Within r²SCAN+U, the (01-1) surface of Ti10BaO20 (P-1) (Ba termination above 5 O) is found to have a half the trace of the surface stress tensor (tensile positive) of 0.5 N/m.
Within DFT-r2SCAN, the (101) surface of Ga2Ir2La (I4/mmm) (Ga termination above Ir) is found to have a half the trace of the surface stress tensor (tensile positive) of 0.9 N/m.
Within DFT-r2SCAN, the (101) surface of Pd5Ni2 (I4/mmm) (half a plane of Pd termination above Pd and Ni) is found to have a half the trace of the surface stress tensor (tensile positive) of 0.9 N/m.
Within DFT-r2SCAN, the (11-1) surface of Cd5HgO6 (C2/m) (O termination above 2 Cd) is found to have a half the trace of the surface stress tensor (tensile positive) of 0.4 N/m.
The (10-12) surface of Cu2ScLaSi2 (P-3m1) (Si termination above Cu) was studied in DFT-r2SCAN, where its half the trace of the surface stress tensor (tensile positive) equals 1.1 N/m.
Within DFT-r2SCAN, the (10-10) surface of SnZnY (P6_3/mmc) (0.5 Y (out of 2 Y) termination above Zn (out of ZnSn), Sn (out of ZnSn), 1.5 Y (out of 2 Y) and ZnSn) is found to have a half the trace of the surface stress tensor (tensile positive) of 0.9 N/m.
The (201) surface of ordered LaAs0.25P0.75 (Cmmm) (La4AsP3 termination above La4AsP3) was studied in r²SCAN+rVV10, where its half the trace of the surface stress tensor (tensile positive) equals 1.1 N/m.
The (21-2) surface of sylvanite (AuAgTe4) (Te termination above Te and Ag2Au2Te4) was studied in r²SCAN+rVV10, where its half the trace of the surface stress tensor (tensile positive) equals 0.3 N/m.
The (111) surface of Mg3GeN (Pm-3m) (half a plane of N termination above Mg3Ge) was studied in DFT-r2SCAN, where its half the trace of the surface stress tensor (tensile positive) equals -0.5 N/m.
The (0001) surface of Ti2RhSr3O9 (P-3m1) (half a plane of Rh termination above SrO3) was studied in DFT-r2SCAN, where its half the trace of the surface stress tensor (tensile positive) equals -2.5 N/m.
The (001) surface of Zr3Sr5F22 (P2_12_12) (Sr termination above Sr and 2 F) was studied in DFT-r2SCAN, where its half the trace of the surface stress tensor (tensile positive) equals 0.0 N/m.
Within DFT-r2SCAN, the (0001) surface of Fe2Ga3 (P-3m1) (ending in Ga over Fe) is found to have a half the trace of the surface stress tensor (tensile positive) of 1.8 N/m.